| Formula | Case | Theory | Remark | Log10 of the net rate per site in s⁻¹, ignoring competing reactions (250 °C) | Log10 of the net rate per site in s⁻¹, ignoring competing reactions (400 °C) | Log10 of the net rate per site in s⁻¹, ignoring competing reactions (550 °C) |
|---|---|---|---|---|---|---|
| amorphous SiO2 with 4.1 OH/nm² | reaction O-H* + MoCl5 → O-MoCl4* + HCl at a full inhibitor layer of benzotriazole (bound by benzotriazole + OH* → C6H4N3* + H2O; 2.1 per nm²), at a gas pressure of 10 Pa, in a 1.45 nm² simulation cell | transition-state theory on optB88-vdW//r2SCAN+rVV10 | not checked against measurements; one patch of a glass that a learned potential made; the slab has a lower form; with estimated vibrations | 0.9 | 0.5 | 0.3 |